Computed values

Compound; System; Functional; Remark; Result
amorphous InGaZnO₄ with a low mass density of 5.24 g cm⁻³; "O atom (bonded to 3 In and 1 Zn; 3.41 Å from the defect) at an O vacancy (charge 0; the missing O was bonded to 1 In, 1 Ga and 1 Zn; nearest metals Ga at 1.4 Å, Zn at 1.8 Å, In at 2.2 Å, Zn at 3.0 Å and In at 3.5 Å)"; LAK on r2SCAN geometries; "such values missed their lab check; a learned potential made the glass"; C_Q (e²qQ/h) of ¹⁷O 3.44 MHz
amorphous 4:1:1 indium-gallium-zinc oxide; "O atom (bonded to 2 In and 2 Ga; 2.98 Å from the defect) at interstitial H (charge +1; as a hydroxyl; nearest metals In at 2.4 Å, In at 2.6 Å, In at 2.7 Å, Zn at 2.7 Å and In at 3.1 Å)"; HSE06 on r2SCAN geometries; "such values missed their lab check; a learned potential made the glass"; C_Q (e²qQ/h) of ¹⁷O 2.46 MHz
amorphous Ga-Zn mixed oxide with a molar Ga-to-Zn ratio of 1:1; O atom (bonded to 2 Ga and 1 Zn at 1.82 to 2.04 Å), defect-free, melt-quenched sample 1; LAK on r2SCAN geometries; "such values missed their lab check; a learned potential made the glass"; C_Q (e²qQ/h) of ¹⁷O 5.39 MHz
amorphous 2:2:1 indium-gallium-zinc oxide; O atom (bonded to 1 In, 2 Ga and 1 Zn at 1.85 to 2.45 Å), defect-free, melt-quenched sample 3; r2SCAN with semicore states; "such values missed their lab check; a learned potential made the glass; the sign means little, as η is near 1"; C_Q (e²qQ/h) of ¹⁷O -2.84 MHz
amorphous In-Ga-Zn oxide (In:Ga:Zn = 10:1:1); "O atom (bonded to 3 In and 1 Ga; to 2 In and 1 Ga without the defect; 2.82 Å from the defect) at interstitial H (charge -1; as a hydroxyl; nearest metals Ga at 2.4 Å, In at 2.4 Å, Zn at 2.6 Å, In at 2.8 Å and In at 3.1 Å)"; HSE06 on r2SCAN geometries; "such values missed their lab check; a learned potential made the glass; metals trap two of the electrons, and in HSE06 such forms are almost never as stable as charge +1; includes a lasting rearrangement of the glass"; C_Q (e²qQ/h) of ¹⁷O 2.88 MHz
amorphous In-Ga-Zn oxide (In:Ga:Zn = 1:4:1); "O atom (of a hydroxyl; neighbours Ga at 1.92 Å (which has 5 O), Ga at 2.04 Å (5 O), In at 2.55 Å (6 O); H at 0.991 Å; 0.99 Å from the defect) at interstitial H (charge -1; as a hydroxyl; nearest metals Ga at 2.4 Å, Ga at 2.5 Å, In at 2.6 Å, Ga at 2.7 Å and In at 2.9 Å)"; r2SCAN; "such values missed their lab check; a learned potential made the glass; metals trap two of the electrons, and in HSE06 such forms are almost never as stable as charge +1; includes a lasting rearrangement of the glass; the sign means little, as η is near 1"; "C_Q (e²qQ/h) of ¹⁷O 4.54 MHz; quadrupolar asymmetry 0.99"
amorphous Ga-Zn mixed oxide with a molar Ga-to-Zn ratio of 1:5; "O atom (bonded to 4 Zn; 3.04 Å from the defect) at an O vacancy holding one H (charge +1; as H on metal; the missing O was bonded to 1 Ga and 3 Zn; nearest metals Zn at 1.5 Å, Zn at 2.1 Å, Zn at 2.1 Å, Ga at 2.4 Å and Zn at 3.4 Å)"; LAK on r2SCAN geometries; "such values missed their lab check; a learned potential made the glass"; C_Q (e²qQ/h) of ¹⁷O -3.39 MHz
amorphous 3:1:2 indium-gallium-zinc oxide; O atom (bonded to 3 In at 2.03 to 2.10 Å), defect-free, melt-quenched sample 5; LAK on r2SCAN geometries; "such values missed their lab check; a learned potential made the glass"; C_Q (e²qQ/h) of ¹⁷O 4.99 MHz
amorphous 3:1:1 indium-gallium-zinc oxide; O atom (bonded to 1 In, 1 Ga and 1 Zn at 1.92 to 2.16 Å), defect-free, melt-quenched sample 2; LAK on r2SCAN geometries; "such values missed their lab check; a learned potential made the glass"; C_Q (e²qQ/h) of ¹⁷O 3.71 MHz
amorphous 3:2:1 indium-gallium-zinc oxide; "O atom (bonded to 3 In and 1 Zn; 3.81 Å from the defect) at an O vacancy (charge 0; the missing O was bonded to 2 In and 2 Ga; nearest metals In at 2.1 Å, In at 2.1 Å, Ga at 2.1 Å, Ga at 2.4 Å and In at 3.5 Å)"; LAK on r2SCAN geometries; "such values missed their lab check; a learned potential made the glass"; C_Q (e²qQ/h) of ¹⁷O 3.54 MHz
amorphous In2O3; O atom (bonded to 3 In at 2.10 to 2.19 Å), defect-free, quenched sample 4; LAK on r2SCAN geometries; "such values missed their lab check; a learned potential made the glass"; C_Q (e²qQ/h) of ¹⁷O 4.26 MHz
amorphous In-Ga-Zn oxide (In:Ga:Zn = 1:1:2); "O atom (bonded to 2 Ga and 2 Zn; to 1 In, 1 Ga and 1 Zn without the defect; 1.94 Å from the defect) at an O vacancy (charge +2; the missing O was bonded to 2 Ga and 1 Zn; nearest metals Zn at 1.9 Å, Ga at 2.2 Å, Zn at 2.5 Å, Zn at 2.6 Å and Ga at 2.9 Å)"; r2SCAN; "such values missed their lab check; a learned potential made the glass; includes a lasting rearrangement of the glass"; "C_Q (e²qQ/h) of ¹⁷O 3.85 MHz; quadrupolar asymmetry 0.48"